First-principles data

r²SCAN on PBEsol geometries run on Rh (Fm-3m), randomly placed Cu atoms on Rh sites, 5.8 per 100 lattice sites finished: approximate relative contribution of rhodium to the PDOS at E_F = 97 %, approximate relative contribution of copper to the PDOS at E_F = 3 %
r²SCAN on PBEsol geometries run on Ta (Im3̄m), randomly distributed substitutional Br on Ta sites, 3.0 defects per 100 lattice sites finished: approximate relative contribution of tantalum to the PDOS at E_F = 100 %, approximate relative contribution of bromine to the PDOS at E_F = 0.0 %
r²SCAN on PBEsol geometries run on Mo (Im3̄m), randomly distributed substitutional Ag on Mo sites, 12.0 defects per 100 lattice sites finished: approximate relative contribution of molybdenum to the PDOS at E_F = 94 %, approximate relative contribution of silver to the PDOS at E_F = 6 %
r²SCAN on PBEsol geometries run on W (Im-3m), randomly placed Re atoms on W sites, 25.0 per 100 lattice sites finished: approximate relative contribution of tungsten to the PDOS at E_F = 68 %, approximate relative contribution of rhenium to the PDOS at E_F = 32 %